First-principles data

Hf4TiMoSi4 (P4/m) / PET-OMat-S (machine-learned potential) / compression modulus 159 GPa
V2PdTe6 (C2/m) / rVV10 / compression modulus 31 GPa
Ga6Se5S (Cm) / SevenNet-l3i5+D3(BJ) (machine-learned potential) / compression modulus 34 GPa
ZnCd4S5 (Imm2) / PET-OMAD-S (machine-learned potential) / compression modulus 62 GPa
Sn3Ni3Ca2BaGe6 (Fmm2) / SevenNet-l3i5 (machine-learned potential) / compression modulus 67 GPa
Mg2CaS3 (P-3m1) / N12 / compression modulus 73 GPa
In3Ga3SeTe5 (Cm) / PET-OMAD-S+D3(BJ) (machine-learned potential) / compression modulus 28 GPa
MgAgO2 (Cmmm) / r²SCAN / compression modulus 139 GPa